First-principles data

Formula & System & Theory & Wiberg bond order, Ga–carboxyl O (minimum) & Highest Ga–O(carboxyl) Wiberg bond order & Wiberg bond order of the Ga–N(amine) bond & Bond order between gallium and coordinated OH⁻ from Wiberg analysis \\
\hline
[Ga(C₁₀H₁₂N₂O₈)(OH)]²⁻ in aqueous solution & distorted octahedral, singlet, ligand bound by 2 amine N and 3 carboxyl O; ligand, in any protonation state: ethylenediaminetetraacetate & ωB97M-V/SMD//B3LYP-D4 with no outer waters & 0.41 & 0.42 & 0.31 & 0.65 \\